Calculated properties

We ran LDA (VWN) on a sheet of InTe (2L, θ = 0°, Te-over-hollow registry) (remark: doubtful: it includes the strain energy of another functional's geometry) and found that its binding energy per unit area between the two layers is 0.179 J/m2. When a sheet of GaInSSe (two monolayers stacked with a 180° twist, sulfur above gallium) is calculated with PET-MAD-S 1.6+D3(BJ) (machine-learned potential), the binding energy per unit area between the two layers is 0.299 J/m2. We ran rev-vdW-DF2 on a sheet of C (2L, θ = 0°, C-over-hollow registry) and found that its binding energy per unit area between the two layers is 0.329 J/m2. When a sheet of GeSSe (two layers, parallel, S over Se) is calculated with LDA, the binding energy per unit area between the two layers is 0.090 J/m2. When a sheet of CdCl₂ (parallel-stacked bilayer, Cl on top of Cd) is calculated with LDA, the binding energy per unit area between the two layers is 0.113 J/m2. We ran PET-MAD-S 1.6+D3(BJ) (machine-learned potential) on a sheet of MoS₂ (2L, θ = 0°, S-over-hollow registry) and found that its binding energy per unit area between the two layers is 0.441 J/m2. When a sheet of BiSbTe3 (two layers, turned 180°, Te over Te) is calculated with PBE+D3(BJ), the binding energy per unit area between the two layers is 0.232 J/m2. When a sheet of Bi₂Se₂Te (parallel-stacked bilayer, Se on top of Te) is calculated with PBE+D3(BJ), the binding energy per unit area between the two layers is 0.416 J/m2.